compound	symmetry	functional	calculated bandgap energy [eV]
Na₂ThF₆	P-62m, hexagonal	HSE	9.05